According to r²SCAN+SOC, IrPd3Zn4 (space group No. 123) has a calculated band gap of 0.00 eV.

At the MACE-MPA-0 (machine-learned potential) level, PtAu (space group No. 129) shows an E − E(CuPt-type) of -4.33 meV/atom.

According to DFT (PBEsol), NiPbF6 (space group No. 148) has a maximum local spin moment of 1.637 Bohr magnetons.

According to EAM (force field), Pd3Pt3Ag2 (space group No. 10) has a bulk modulus of 194 GPa.

At the HSE06 hybrid DFT level, NaAlSnO4 (space group No. 82) shows a calculated minimum direct band gap of 4.976 eV.

At the MACE-MPA-0 (machine-learned potential) level, LuScGe2 (space group No. 38) shows a bulk modulus of 85 GPa.

At the HSE06 hybrid DFT level, Ga3AlPAs3 (space group R3m) (-1.2% biaxial strain in the (11-20) plane) shows a calculated minimum direct band gap of 1.864 eV, an E_strain of 3.425 meV/atom and an avg. in-plane stress (+ = tension) of -2.075 GPa.

At the PET-OMat-S (machine-learned potential) level, diindium selenide (space group No. 63) (remark: without LO-TO splitting) shows a top zone-centre optical mode of 110 cm-1.

At the PBEsol+DMFT level, iron pernitride (space group No. 58) shows a maximum dynamically screened moment of a d shell in the paramagnetic state of 0.632 Bohr magnetons, a largest instantaneous d-electron local moment of 1.697 Bohr magnetons and a ratio of the quasiparticle effective mass to the band mass of 1.794.

At the HSE06 hybrid DFT level, Ti2RuAl (space group No. 71) shows a volume per atom of 15.1 A^3/atom.

At the rVV10 level, PoCl (space group No. 12) (+2.25% (001) biaxial strain) shows a volume per atom of 31.8 A^3/atom.

According to DFT-LDA, BaCdOSe (space group No. 186) has a calculated minimum direct band gap of 1.564 eV.

At the HSE06 hybrid DFT level, LuWO4 (space group P2/c) shows a volume per atom of 11.9 A^3/atom.

According to HSE06 hybrid DFT, LaCo (space group No. 166) has a DOS near EF (about ±0.2 eV) of 0.686 states/eV per atom and a mean Fermi speed of 2.338 10⁵ m/s.

At the PET-OMat-S (machine-learned potential) level, NbW3VC5 (space group No. 156) shows a formation energy of -0.19 eV per atom.

According to r2SCAN meta-GGA, InGa2AlAs4 (space group No. 160) (fixed InGa2AlP4 cell) has a mean NN distance of 2.386 Å and a mean bond length between the As site and its 4 nearest neighbours of 2.416 Å.